DFT results

When Nb1 Si8 Ti2 V1 (C222) is calculated with PW91 (remark: doubtful: it includes the strain energy of another functional's geometry), the ΔH_mix relative to TiVSi₄ (F222) and TiNbSi₄ (F222) is 2.030 meV per atom.